According to DD-RSH-CAM, Hᵢ in orthorhombic GaAlO₃ (space group Pna2₁, no. 33) has a (+1/−1) thermodynamic transition level above the valence band edge of 6.06 eV and a (+1/−1) thermodynamic transition level below the conduction band edge of 0.95 eV. According to HSE06 on a learned potential's paths, Al migration by the vacancy mechanism in In3AlAs4 (space group P-43m) (charge: 3, path: the easiest) has an Em (hops between the migrating species' own sites only) of 2.77 eV. According to r2SCAN meta-GGA, an electron trapped by its own lattice distortion in orthorhombic CsNbB₂O₆ (space group Pmn2₁, no. 31) has a self-trapping energy of 0.27 eV, a depth of the level below the bottom of the conduction band of 1.31 eV and a structural distortion energy ΔE_dist of 1.04 eV. According to r2SCAN meta-GGA, a hexagonal YRhSn(101̄0) slab (space group P6̄2m, no. 189) (outermost layer Y, subsurface Rh) has an Y surface-atom displacement along the outward normal, referenced to the slab center of -0.21 angstrom.